Simulation summary

[DFT-r2SCAN] Nb₂MoCN₂ [Pmm2]: elastic shear modulus = 234 GPa, Young modulus = 571 GPa
[DFT-r2SCAN] NaBa₂La₂Zn₁₂ [I4/mmm]: elastic shear modulus = 16 GPa, Young modulus = 41 GPa
[DFT-PBEsol] Sc₃GeS₂ [P6₃22]: elastic shear modulus = 60 GPa, Young modulus = 149 GPa
[r2SCAN+rVV10] Ca₃Au₄(BF₄)₂F₂₄ [P3]: elastic shear modulus = 5 GPa, Young modulus = 13 GPa